Q: What does r2SCAN-D4//ωB97X-D3(BJ) give for the gas-phase dissociative electron attachment e⁻ + FeCpEt(CO) → FeEt(CO)⁻ + Cp (remark: not checked against measurements; the double hybrid and the other functionals disagree; a ground state's spin is unsure)?
A: The thermochemical threshold energy at 0 K is 2.58 eV.

Task: estimate the CCSD(T)//ωB97X-D3(BJ) result for the ScH⁺ + H + 2e⁻ channel in electron ionization of gaseous ScH2 (remark: not checked against measurements).
Answer: thermochemical threshold energy at 0 K 9.14 eV

Q: What does ωB97M-V//ωB97X-D3(BJ) give for the gas-phase dissociative ionization e⁻ + ZrEtCl3 → ZrEtCl2 + Cl⁺ + 2 e⁻ (remark: not checked against measurements)?
A: The thermochemical threshold energy at 0 K is 18.05 eV.

Task: estimate the PBE0-D3(BJ)//ωB97X-D3(BJ) result for the reaction GeH2FCl(g) + e⁻ → GeH2F(g) + Cl⁻(g) (remark: not checked against measurements).
Answer: thermochemical threshold energy at 0 K 0.63 eV